Formula & Case & Theory & Remark & Result \\
\hline
gaseous Mg(NH2)(NEtMe) & name: amido(ethylmethylamido)magnesium & ωB97M-V without VV10//ωB97X-D3(BJ) & not checked against measurements & mean static electronic polarizability 12.3 Å³ \\
O vacancy with 2 of its neighboring O swapped for 2 N, near the a-HfO$_{2}$/a-In$_{2}$O$_{3}$ interface & 2.0 Å into the amorphous HfO2 from interface 1 & HSE & one site in one model & net spin moment (charge state 0) 0.00 μB \\
gas-phase reaction Ge(NEt2)4 + H2S → Ge(NEt2)3(SH) + HNEt2 & - & PBE0-D3(BJ) & not checked against measurements; a lower saddle may have been missed; the barrier from the reactants' complex may be much higher & activation enthalpy at 298 K (one step, from separated reactants) 88.3 kJ/mol; activation entropy at 298 K and 1 bar (one step, from separated reactants) -182 J/(mol K) \\
OH-terminated amorphous SiO$_{2}$ (4.1 OH nm⁻²) & reaction O-H* + AsH3 → O-AsH2* + H2, 1.45 nm² cell & r2SCAN+rVV10 & one patch of a glass that a learned potential made; the slab has a lower form & H-H distance at the transition state (a bond that the reaction forms) 0.82 Å; As-O distance at the transition state (a bond that the reaction forms) 2.27 Å; O-H distance at the transition state (a bond that the reaction breaks) 1.68 Å; As-H distance at the transition state (a bond that the reaction breaks) 1.89 Å; lower bound on the transition state's imaginary frequency 627 cm-1 \\